Simulation summary

polar o-phase (Pca21) ZrO2 (101) film with 8 layers of metal ions and vacuum on both sides, 1×2 slab, polar c axis, OH⁻ and H⁺ adsorbed on the positive and negative faces respectively, 1 of each per 74 Å² cell by r2SCAN+rVV10 (remark: not checked against measurements; sensitive to the arrangement of H) → vacuum-level shift on going from the negatively to the positively polarised face -0.83 eV, change in ionization potential relative to the bare film (from the bulk VBM, averaged over both surfaces) -0.28 eV
freestanding polar orthorhombic (Pmn2_1) HfO2 (011) slab with 5 cation layers, indexed on a 3.4 × 5.1 × 3.8 Å cell, with 4 H2O taken up on each face per 43 Å² cell, faces named by its polarization as cut by PBEsol on r2SCAN+rVV10 geometries (remark: not checked against measurements; the film left that phase as it relaxed, and what it became depends on the search; some molecules are loosely bound and turn easily; sensitive to the arrangement of H) → vacuum-level shift on going from the negatively to the positively polarised face 0.90 eV
polar o-phase (Pca21) Hf0.5Zr0.5O2 (011) film with 6 layers of metal ions and vacuum on both sides, polar c axis, layer-by-layer Hf/Zr ordering, no adsorbates by r2SCAN on r2SCAN+rVV10 geometries (remark: not checked against measurements; it may have no barrier to the lower form; only metastable) → vacuum-level shift on going from the negatively to the positively polarised face -0.68 eV